Computed values

VCu3 [Fm-3m] / DFT-r2SCAN / lowest optical phonon frequency at Γ (imaginary shown as negative) 181.9 cm^-1
Y2IrSi [#38], +1% uniaxial strain along [001] / HISS / average volume per atom 22.1 Å^3/atom
D03 Fe3Ga [#225] / DFT-HSE06 / lowest optical phonon frequency at Γ (imaginary shown as negative) 151.9 cm^-1
Cd3In2GaP3Se3 [#8], at 1 GPa / DFT-PBEsol / average volume per atom 25.2 Å^3/atom
tolovkite (IrSbS) [P213] / r2SCAN+D3(BJ) (remark: without LO-TO splitting) / ω_max(Γ) 364 cm^-1
Ni6Au3Zn2Cu [#12] / DFT-r2SCAN (remark: doubtful) / formation enthalpy -0.02 eV atom⁻¹
Ba2BiSbO6 [#148] / DFT-PBEsol / ω_max(Γ) of the simulation cell 656.4 cm^-1
Rb2PdF5 [#123], at 2.5 GPa / DFT-r2SCAN / density of states N(E) averaged over approximately E_F ± 0.2 eV 0.066 states/eV per atom
KCsMg2As2 [#99] / DFT-PBEsol / elastic-constant Debye temperature T_D 220.4 K
Lu2BiPO6 [R3m] / MACE-MPA-0+D3(BJ) (machine-learned potential) (remark: without LO-TO splitting) / ω_max(Γ) 763 cm^-1
Ni2SnO4 [Fd-3m], on the lattice of Ni2GeO4 / PBEsol+U / magnetic moment per atom 0.57 μB/atom
MgFeF6 [#148], +2.4% biaxial strain in the (0001) plane, other dimensions held / OFR2 / density of states N(E) averaged over approximately E_F ± 0.2 eV 0.573 states/eV per atom / degree of spin polarisation around E_F 100 % / largest atomic spin magnetic moment 3.288 μB
KAsF4 [C2], -0.75% biaxial strain in the (001) plane / PET-MAD-S 1.6 (machine-learned potential) / average volume per atom 16.9 Å^3/atom
Ba4Sr2Te3S3 [#8] / DFT (LDA) (remark: doubtful: it includes the strain energy of another functional's geometry) / formation enthalpy -2.06 eV atom⁻¹
Ru3Ni2Al5 [#123] / DFT-PBEsol / average volume per atom 12.7 Å^3/atom
BaNiSi2 [#160] / DFT-PBEsol / average volume per atom 20.2 Å^3/atom